Simulation summary

With r2SCAN with half a core hole, we obtain for an O atom (neighbours Ga at 1.95 Å (which has 5 O), Zn at 2.06 Å (4 O), In at 2.12 Å (5 O), In at 2.29 Å (5 O); 1.58 Å from the defect) at an O vacancy (charge +2; the missing O was bonded to 1 In, 1 Ga and 2 Zn; nearest metals Ga at 2.0 Å, Zn at 2.1 Å, Zn at 2.2 Å, In at 2.4 Å and Ga at 3.5 Å) in a-InGaZnO4 (remark: such values missed their lab check; a learned potential made the glass) an O K-edge XAS onset shift vs. the same atom in the defect-free structure of 0.68 eV and an O K-edge XANES centroid shift (same atom, with defect minus without) of 0.25 eV.